Formula & Space group & System & Theory & Result \\
\hline
tetragonal GeNb$_4$S$_4$Si$_3$ & I-42m & - & r2SCAN+rVV10 & lowest q = 0 optical phonon frequency ν$_{opt}$ (minus sign if imaginary) 102.2 cm^-1 \\
monoclinic AsBa$_4$Bi$_2$SbZn$_2$ & Cm & - & r2SCAN & lowest q = 0 optical phonon frequency ν$_{opt}$ (minus sign if imaginary) 37.39 cm^-1 \\
rhombohedral O$_6$SbScZn$_2$ & R3 & +3.6% uniaxial strain along [0001], other dimensions held & PBEsol & lowest q = 0 optical phonon frequency ν$_{opt}$ (minus sign if imaginary) 71.94 cm^-1; mean high-frequency relative permittivity 4.776; static refractive index n(0) averaged over directions 2.185; Δn (n$_e$ − n$_o$) -0.007 \\
tetragonal AlC$_2$Hf & P4/mmm & +2.4% uniaxial strain along [001] & HISS & lowest q = 0 optical phonon frequency ν$_{opt}$ (minus sign if imaginary) 188.3 cm^-1 \\
rhombohedral As$_3$In$_4$N & R3m & -2.4% biaxial strain in the (0001) plane & PET-OMat-S (machine-learned potential) & lowest q = 0 optical phonon frequency ν$_{opt}$ (minus sign if imaginary) 31.73 cm^-1 \\
Zr2CoSi2 & C2/m & +1.6% uniaxial strain along [010] & PET-MAD-S 1.6 (machine-learned potential) & lowest q = 0 optical phonon frequency ν$_{opt}$ (minus sign if imaginary) 119.4 cm^-1 \\
tetragonal Mg$_2$ScY$_3$ & P4/mmm & +1.5% uniaxial strain along [100] & PET-OMAD-S (machine-learned potential) & lowest q = 0 optical phonon frequency ν$_{opt}$ (minus sign if imaginary) 80.59 cm^-1 \\
SrAgO2 & P4/mmm & +1.6% uniaxial strain along [001], other dimensions held & SevenNet-l3i5 (machine-learned potential) & lowest q = 0 optical phonon frequency ν$_{opt}$ (minus sign if imaginary) 84.86 cm^-1 \\